Computed values

adsorbate-free Ru(0001), band of the symmetric stretch of H bonded to Ru and Si (mixed with the antisymmetric stretch of H bonded to Ru and Si; 2 modes per cell) at the reacting site before the step Cl* + SiH3* → SiH3Cl (earlier: SiH3Cl dissociates at its bond to Cl), 1.0 nm² surface cell by DFT (PBEsol) (remark: such values missed their lab check in r2SCAN+rVV10) => intensity-weighted harmonic frequency ΣI_iω_i/ΣI_i 1776 1/cm
zircon (ZrSiO4), phosphorus replacing silicon adjacent to interstitial hydrogen, charge 0, Cs symmetry, local vibrational mode: the 2nd highest of 5, a bend or wag of H across its bond to P by HSE06 at r²SCAN's lattice => harmonic vibrational wavenumber 1510 1/cm
α-cristobalite SiO2(101) slab bearing 4.9 single silanols (≡Si-OH) per square nanometer of surface, loss peak (mostly the O-H stretch of weakly hydrogen-bonded OH bonded to Si; the lower in wavenumber of 2 such) in the infrared difference spectrum (after less before, reacting groups only, field normal to the surface, 20 cm-1 line width) of the step O-H* + Hf(OiPr)4 → O-Hf(OiPr)3* + iPrOH, 1.6 nm² surface cell by r²SCAN+rVV10 (remark: such values missed their lab check in r2SCAN+rVV10; the product may have lower forms) => ω_harm 3695 1/cm
bare Mo(110), band of the bend of SiH bonded to three Mo (the higher in wavenumber of 2 such; 2 modes per cell) at the reacting site after the step Si2H6 → SiH3* + SiH3*, 1.1 nm² cell by rev-vdW-DF2 (remark: such values missed their lab check in r2SCAN+rVV10; the product may have lower forms) => intensity-weighted harmonic frequency ΣI_iω_i/ΣI_i 609 1/cm
amorphous InGaZnO4 with 6.9 OH/nm², band of the O-H stretch of hydrogen-bonded OH bonded to Ga and In (the lower in wavenumber of 2 such; one mode per cell) at the reacting site before the step O-H* + O-SiH2(NEt2)* → (O)2SiH2* + HNEt2 (earlier: SiH2(NEt2)2 binds at O-H and loses NEt2 as HNEt2), 1.2 nm² surface cell by rev-vdW-DF2 (remark: such values missed their lab check in r2SCAN+rVV10; one small patch, and a learned potential made the glass) => ω_harm 3100 1/cm
otherwise H-terminated Si(110), band of the bend of SiH bonded to three Si (the lower in wavenumber of 2 such; 2 modes per cell) at the reacting site after the step Ge2H6(g) → GeH3* + GeH3* (at two bonded surface atoms (bare Si and bare Ge)), 1.3 nm² surface cell by DFT (PBEsol) (remark: the product may have lower forms) => intensity-weighted harmonic frequency ΣI_iω_i/ΣI_i 577 1/cm
A-type lanthanum oxide, carbon replacing lanthanum, charge +1, at a 4-fold site of O, 4-fold site of O and a 4-fold site of O, C1 symmetry, local vibrational mode: the 6th highest of 6, mostly of atoms other than the defect's C by r2SCAN meta-GGA (remark: its lab check passed, but had no case like this; the structure may be metastable in r2SCAN) => harmonic vibrational wavenumber 658 1/cm, harmonic LVM frequency (defect carbon as ¹³C instead of ¹²C) 656 1/cm
β-Si3N4(0001) functionalized with NH2 at 6.0/nm² and NH at 6.0/nm², band of the bend of NH bonded to two Si (mixed with the antisymmetric Si-N stretch of NH bonded to two Si; the lower in wavenumber of 2 such; one mode per cell) at the reacting site after the step Ru(dmbd)(CO)3 → Ru(dmbd)(CO)2* + CO (dmbd = 2,3-dimethylbutadiene), 1.5 nm² surface cell by DFT (PBEsol) (remark: such values missed their lab check in r2SCAN+rVV10; the product may have lower forms) => ω_harm 1117 1/cm
wurtzite gallium nitride, boron replacing gallium adjacent to manganese replacing gallium, charge +1, C1 symmetry, local vibrational mode: the highest of 10 by PBEsol at r²SCAN's lattice (remark: may lie within the host's longitudinal optical band) => harmonic vibrational wavenumber 755 1/cm
hydroxylated α-Al2O3(0001), with 15.3 bridging OH per nm², band of the bend of OH bonded to two Al (the 3rd highest in wavenumber of 3 such; 2 modes per cell) at the reacting site before the step Ru(dmbd)(CO)3 → Ru(dmbd)(CO)2* + CO (dmbd = 2,3-dimethylbutadiene), 1.4 nm² cell by DFT (PBEsol) (remark: such values missed their lab check in r2SCAN+rVV10; less sure, as it couples to atoms that were held) => intensity-weighted harmonic frequency ΣI_iω_i/ΣI_i 737 1/cm
zinc-blende gallium arsenide (space group F-43m), magnesium replacing gallium adjacent to interstitial lithium, charge 0, C2v symmetry, local vibrational mode: the highest of 6, shared by the defect's Mg and Li by r2SCAN meta-GGA => harmonic vibrational wavenumber 396 1/cm, harmonic mode frequency ω (64-site supercell, Brillouin zone sampled at one point) 396 1/cm, ω_harm (⁶Li substituted for ⁷Li at the defect Li) 421 1/cm, harmonic frequency with ²⁶Mg replacing ²⁴Mg at the defect's Mg site 393 1/cm
hydroxylated m-ZrO2(-111) surface at a bridging OH coverage of 4.5 nm⁻², band of the O-H stretch of OH bonded to two Zr (one mode per cell) at the reacting site after the step O-H* + HfCl4 → O-HfCl3* + HCl, 1.3 nm² surface cell by rev-vdW-DF2 (remark: such values missed their lab check in r2SCAN+rVV10; the product may have lower forms) => ω_harm 3585 1/cm
AlN(10-10), with one NH2 on each top Al and one H on each top N, band of the scissor of NH2 bonded to Hf (mixed with the scissor of NH2 bonded to Al; 3 modes per cell) at the reacting site before the step N-H* + N-Hf(NH2)3* → (N)2Hf(NH2)2* + NH3 (earlier: HfCl4 binds at N-H and loses Cl as HCl, then NH3 replaces the grafted group's Cl with NH2, releasing HCl (three times)), 0.9 nm² cell by DFT (PBEsol) (remark: another conformer than in r2SCAN+rVV10) => intensity-weighted harmonic frequency ΣI_iω_i/ΣI_i 1471 1/cm
cubic yttrium oxide (space group Ia-3), hafnium replacing yttrium adjacent to silicon replacing yttrium, charge -1, C1 symmetry, further mode above the host's phonon bands: the only one, largest on an O with 1 Hf, 2 Y and 1 O as neighbours by r2SCAN meta-GGA => harmonic vibrational wavenumber 738 1/cm
hydroxylated monoclinic HfO2(001), with 7.6 bridging OH per nm², band of the antisymmetric Hf-O stretch of O bonded to two Hf and Mo (mixed with the skeletal bend at Mo bonded to Cl and five O; skeletal bend at Hf bonded to seven O; one mode per cell) at the reacting site after the step O-H* + MoO2Cl2 → O-MoO2Cl* + HCl, 1.1 nm² cell by r²SCAN+rVV10 (remark: such values missed their lab check in r2SCAN+rVV10; the product may have lower forms; less sure, as it couples to atoms that were held) => ω_harm 656 1/cm, harmonic wavenumber after deuteration (H → D) 666 1/cm
cubic zinc selenide, nitrogen replacing selenium adjacent to a selenium vacancy defect, charge -1, Cs symmetry, local vibrational mode: the 3rd highest of 4, mainly a stretch of Zn-N by HSE06 at r²SCAN's lattice (remark: the structure may be metastable in r2SCAN) => harmonic mode frequency ω (64-site supercell, Brillouin zone sampled at one point) 518 1/cm
rutile tin dioxide, nitrogen replacing oxygen adjacent to nitrogen replacing oxygen, charge -1, Cs but nearly C2h symmetry, local vibrational mode: the 2nd highest of 2, mainly a stretch of Sn-N by RPBE at r²SCAN's lattice (remark: its lab check passed, but had no case like this; may lie within the host's longitudinal optical band) => harmonic vibrational wavenumber 791 1/cm
bare Ir(111), band of the symmetric B-F stretch of F bonded to B (one mode per cell) at the reacting site before the step F* + BF2* → BF3 (earlier: BF3 dissociates at its bond to F), 1.0 nm² cell by r²SCAN+rVV10 (remark: such values missed their lab check in r2SCAN+rVV10) => ω_harm 1105 1/cm